BiNiF5 (space group C2/c), Sn replacing Bi (SnBi), 1 in 4 by r2SCAN meta-GGA (remark: not the ground state) => calculated widest band gap in the vicinity of the Fermi level 0.929 eV, calculated ε(lowest unoccupied) − ε(highest occupied) 0.821 eV
Co5Mn(110) surface (space group P4/mmm), 3.4 Å film by DFT (PBEsol) => average distance from each atom to its closest neighbor 2.356 Å, slab thickness between the outermost nuclei 2.099 Å, shortest nearest-neighbor distance 2.324 Å